Simulation summary

## α-Al<sub>2</sub>O<sub>3</sub> in R-3c, no. 167, F on the O site next to Zn on the Al site, charge 0, atom: Al with 5 O at 1.84 to 1.95 Å and 1 F at 1.89 Å, 1.9 Å from the defect
r2SCAN ΔSCF results
remark: such values missed their lab check, which had only other elements
binding-energy shift of the Al 2p photoemission peak from its position in the defect-free material: 0.43 eV
initial-state term of ΔE<sub>B</sub>(Al 2p) (defective minus perfect crystal): 0.38 eV
ΔE<sub>B</sub>(Al 2p) due to final-state effects (vs. the pristine host): 0.05 eV